crystal  symmetry  method  result
triclinic NaTiSi$_{2}$O$_{6}$  -  r²SCAN+U  K/μ 1.94; P-wave velocity V$_{P}$ 7.70 km/s; transverse wave speed c$_{T}$ 4.25 km/s; average acoustic velocity 4.74 km/s; Debye temperature 633 K; κ$_{L}$,min 1.8 W/(m·K)
orthorhombic perovskite BaPbO$_{3}$  -  r²SCAN + spin-orbit coupling  magnitude of the valence-band spin splitting 0.00 meV; α (VB spin splitting) 0.00 eV Å; magnitude of the conduction-band spin splitting 0.00 meV; CB spin-splitting coefficient α 0.00 eV Å
triclinic C$_{6}$H$_{14}$O$_{2}$S$_{2}$  P$\bar{1}$  r²SCAN+rVV10  energy above the hull (EAH) 140 meV per atom; crystal binding energy relative to isolated atoms 4.04 eV per atom; D$_{calc}$ 1.42 g/cc
Hf2Ir5Sn  Pbam  r2SCAN  plasma frequency 2.56 eV; square root of the mean-square Fermi velocity 3.43 ×10⁵ m/s; product of resistivity and mean free path 27.5 ×10⁻¹⁶ Ω m²; smallest principal plasma frequency 1.84 eV; largest intraband plasma frequency 3.06 eV; ρλ product along the best axis 19.9 ×10⁻¹⁶ Ω m²
Na2Ni(CO3)(PO4)  P1  r²SCAN+U  heat of formation -1.9 eV per atom
Co3Ni4Ir2  C2/m  r2SCAN  magnitude of m$_{s}$(Co) with SOC 2.05 μ_B; magnitude of m$_{s}$(Ni) with SOC 0.84 μ_B; magnitude of m$_{s}$(Ir) with SOC 0.84 μ_B; spin contribution to the total magnetic moment with SOC 10.60 μB per formula unit
monoclinic Sc$_{3}$Se$_{2}$S$_{2}$  C2/m  r2SCAN  Re ε$_{r}$ at 633 nm wavelength 5.2; imaginary part of the dielectric constant at a wavelength of 633 nm 0.75
EuZn5  P6/mmm  r2SCAN  logarithmic volume derivative of the magnetic moment 0.04; B 71.4 GPa